GGA-PBEsol gives Fe<sub>2</sub>Pd<sub>3</sub>Ni<sub>3</sub> (Pm, monoclinic) (+0.75% (001) biaxial strain) a density of states within about 0.2 eV of the Fermi level of 1.058 states/eV per atom, a spin polarisation near the Fermi level of -64.82 %, a largest spin moment on one atom of 2.771 μB, an energy relative to the unstrained cell of 1.556 meV/atom and a mean in-plane stress, positive in tension of 2.741 GPa.